Zr2InC MAX phase (No. 194)
functional: PBEsol
bulk modulus B0: 129 GPa
experiment: bulk modulus 127 GPa (MAX phase)

monoclinic ordered BeGeP1.5Sb0.5 (No. 5)
functional: r2SCAN
bulk modulus B0: 81 GPa

tetragonal NaNiTl2F6 (No. 139)
functional: SevenNet-0 (machine-learned potential)
remark: doubtful
bulk modulus B0: 54 GPa

orthorhombic TaNb5P6 (No. 38)
functional: PET-OMat-S (machine-learned potential)
bulk modulus B0: 188 GPa

rhombohedral MgMn6Se5Te2 (No. 160)
functional: PET-OMat-S (machine-learned potential)
bulk modulus B0: 42 GPa

rhombohedral Ar (No. 166)
functional: rVV10
bulk modulus B0: 5 GPa
experiment: Ar (fcc, Fm-3m): bulk modulus 2.7 GPa (low temperature)

orthorhombic MnCu2 (No. 71)
functional: PBEsol
bulk modulus B0: 146 GPa

cubic LiVPtZn (No. 216)
functional: r2SCAN
bulk modulus B0: 156 GPa

PdCo2Sn4 (R-3m)
functional: PET-OMat-S (machine-learned potential)
bulk modulus B0: 102 GPa

InGa2Al2P5 (I-4m2)
functional: PET-OMat-S (machine-learned potential)
bulk modulus B0: 75 GPa

YZrGe (P4/nmm)
functional: PBEsol
bulk modulus B0: 89 GPa

orthorhombic Ti6CrCo5 (No. 65)
functional: MACE-MPA-0 (machine-learned potential)
bulk modulus B0: 172 GPa